Simulation summary

## monoclinic Ge5Si9C2 (space group #6)
r²SCAN results
lattice constant a: 6.432 Å
b: 3.719 Å
lattice constant c: 12.31 Å

## Y8Ti (space group I4/mmm)
GGA-PBEsol results
lowest optical phonon frequency at Γ (imaginary shown as negative): 80.78 cm-1